Calculations on a neutral Pt vacancy defect (v_Pt) (4-fold site) in Sr2RhPt3Si4 (strontium rhodium platinum silicide) (space group P-4m2, tetragonal) (30-atom host supercell) with AM05 yield an average DOS within approximately ±0.4 eV of the Fermi level of 0.487 states/eV per atom.
Calculations on the (0 0 1) face of VMo2 intermetallic (space group I4/mmm, tetragonal) (18.4 Å slab) with DFT-PBEsol yield an average DOS within approximately ±0.2 eV of the Fermi level of 1.010 states/eV per atom.
Calculations on a Lu atom occupying a Te lattice site (Lu_Te) (site 3 of 3) in alpha-As2Te3 (1/18 substitution) with HSE06+D3(BJ) yield a calculated largest spacing between adjacent energy levels near the Fermi level of 0.740 eV and a calculated HOMO-LUMO energy gap ΔE_HL of 0.000 eV. Measurements on undoped As2Te3 (monoclinic, C2/m) find a band gap of 1.0 eV (0 K).
Calculations on neutral antisite Nb on the Rh sublattice (Nb_Rh) in Nb6RhAu intermetallic (space group Pm-3, cubic) (32-atom cell, chemical potentials of the pure elements) with DFT-PBEsol yield a formation energy E_f of 0.95 eV.
Calculations on an Ag atom occupying an In lattice site (Ag_In) in Zr3ZnIn2 intermetallic (space group P4/mmm, tetragonal) (1/18 substitution) with DFT (r2SCAN) yield a substitution energy E_sub of 0.78 eV.
With SOGGA, we obtain for a Ta atom occupying a Nb lattice site (Ta_Nb) in NbRu2Pt intermetallic (space group P4/mmm, tetragonal) (1/8 substitution) an average DOS within approximately ±0.4 eV of the Fermi level of 0.792 states/eV per atom.
Calculations on the (110) surface of CdGeN2 (space group I-42d) (8.6 Å film) with DFT-PBEsol yield a CBM depth below vacuum of 4.76 eV.
With DFT-PBEsol, we obtain for AgNi2IO6 (space group R3) an a of 5.288 angstrom and a c lattice constant of 13.53 angstrom.
With hybrid DFT (HSE06), we obtain for the (0 0 1) face of CsZnBr3 (cesium zinc bromide) (space group C2/m, monoclinic) (17.4 Å slab) a calculated minimum direct band gap of 5.192 eV.
With DFT (LDA), we obtain for V2CdBr6 (vanadium cadmium bromide) (space group C2/m, monoclinic) (remark: not the ground state) an electron effective mass of 0.41 m0.
With DFT (r2SCAN), we obtain for the (1 0 0) face of Pd8InAl2 intermetallic (space group C2/m, monoclinic) (12.9 Å slab) an average DOS within approximately ±0.2 eV of the Fermi level of 0.395 states/eV per atom.
Calculations on the (0 1 0) face of Na2CrF4 (sodium chromium fluoride) (space group P21/c, monoclinic) (9.4 Å slab) with r2SCAN+rVV10 yield a CBM depth below vacuum of 1.09 eV.
Calculations on Li2ScInTe4 (lithium scandium indium telluride) (space group Fdd2, orthorhombic) with DFT (r2SCAN) yield an atomic volume of 26.6 Å³ per atom.
Calculations on neutral antisite Ga on the Al sublattice (Ga_Al) (next to 1 As and 5 P) in GaAl6P3As4 (space group P-1, triclinic) (28-atom host supercell) with DFT (r2SCAN) yield an average DOS within approximately ±0.4 eV of the Fermi level of 0.342 states/eV per atom.
Calculations on a Ru atom occupying a W lattice site (Ru_W) in WO3 (tungsten oxide) (space group Pbcn, orthorhombic) (1/8 substitution) with DFT-PBEsol (remark: doubtful) yield a substitution energy E_sub of 6.44 eV.
With DFT-PBEsol, we obtain for YSc2Hf3C5N (space group P1) a calculated E_gap of 0.00 eV.
With PET-MAD-S 1.6 (machine-learned potential), we obtain for a (0 1 0)-oriented ordered Ga0.6Al0.4P0.2As0.8 surface (space group Cm, monoclinic) (4.0 Å slab) an E_surf of 0.63 J/m^2.
With EAM (force field), we obtain for Fe5Co6Al intermetallic (space group Immm, orthorhombic) (remark: without LO-TO splitting) a highest optical phonon frequency at Γ of 352 1/cm.
With optB88-vdW, we obtain for Cd3Zn2Se2Te3 (space group Imm2) (remark: doubtful: it includes the strain energy of another functional's geometry) a ΔH_f of -0.50 eV per atom.
With r2SCAN+D4, we obtain for neutral antisite Au on the Mg sublattice (Au_Mg) in MgAu2O4 (magnesium gold oxide) (space group C2/c, monoclinic) (28-atom host supercell) a total magnetization of the cell of 1 Bohr magnetons and a maximum local spin moment of 0.479 Bohr magnetons.
With TM, we obtain for the (10-11) surface of Pd2NiSn4 (space group R-3m) (10.8 Å film) (remark: doubtful: it includes the strain energy of another functional's geometry) an E_surf of 1.03 J/m^2.
With HSE12, we obtain for a neutral Ni vacancy defect (v_Ni) (site 3 of 3) in Co3Ni5 intermetallic (space group P2/m, monoclinic) (32-atom host supercell) (remark: doubtful: the cells may be in different spin or electronic states, so their differences needn't come from the stated change) an average DOS within approximately ±0.4 eV of the Fermi level of 0.206 states/eV per atom, a DOS spin polarization near E_F of -8.28 %, a total magnetization of the cell of 41.01 Bohr magnetons and a maximum local spin moment of 2.271 Bohr magnetons.
Calculations on Fr2ThI6 (francium thorium iodide) (space group P-3m1, trigonal) with r2SCAN+D3(BJ)-ATM yield an atomic volume of 48.6 Å³ per atom.
Calculations on the (0 0 1) face of RhCo2 intermetallic (space group P4/nmm, tetragonal) (10.4 Å slab) with DFT-PBEsol yield a calculated E_gap of 0.00 eV.
With hybrid DFT (HSE06), we obtain for the (1 0 0) face of YMnGe (yttrium manganese germanide) (space group P4/nmm, tetragonal) (11.8 Å slab) (remark: doubtful: it includes the strain energy of another functional's geometry) an E_surf of 1.58 J/m^2.
With hybrid DFT (HSE06), we obtain for a neutral Ge vacancy defect (v_Ge) (site 3 of 3) in ordered TiPtGe0.75Si0.25 (space group R3m, rhombohedral) (36-atom cell, chemical potentials of the pure elements) (remark: doubtful: it includes the strain energy of another functional's geometry) a formation energy E_f of 4.53 eV.
Calculations on Y3IrO (yttrium iridium oxide) (space group Cmcm, orthorhombic) with DFT (r2SCAN) yield an a of 3.730 angstrom, a b-axis lattice constant of 12.13 angstrom, a c lattice constant of 8.987 angstrom, a density ρ of 7.756 g/cm3, an average nearest-neighbour interatomic distance of 2.546 angstrom and a shortest nearest-neighbor distance of 2.375 angstrom.
Calculations on the (100) surface of NiIn3 (space group P42/mnm) (13.5 Å film) with vdW-DF-cx yield a WF of 4.05 eV.
Calculations on BeHg2Te3 (space group Cmc21) with hybrid DFT (HSE06) yield a calculated minimum direct band gap of 1.186 eV.
Calculations on a neutral Ge vacancy (site 4 of 13) in Sn3Ge13 (space group Cm) (48-atom cell, Ge-rich) with hybrid DFT (HSE06) (remark: doubtful: it includes the strain energy of another functional's geometry) yield a formation energy E_f of -0.08 eV.
With DFT-PBEsol, we obtain for Ti3Ga2 intermetallic (space group C2/m, monoclinic) an atomic volume of 15.6 Å³ per atom.
Calculations on the (010) surface of HfCoAs (space group Pnma) (9.4 Å film) with DFT (r2SCAN) yield a WF of 4.25 eV.